DFT results

formula	symmetry	system	functional	remark	result
ordered Mg<sub>0.25</sub>Zn<sub>0.75</sub>Se	P-43m	point defect V<sub>Mg</sub><sup>×</sup>, calculated in a cell of 32 atoms	PBEsol	doubtful: the moment doesn't fit the electron count, so bands are partly filled on this k-mesh	total spin moment per cell 0.592 μB; maximum spin magnetic moment on a single atom 0.063 μB
ordered Hg<sub>0.5</sub>Zn<sub>0.5</sub>Te	I-42d	-	LDA	doubtful: it includes the strain energy of another functional's geometry	formation energy per atom -0.27 eV per atom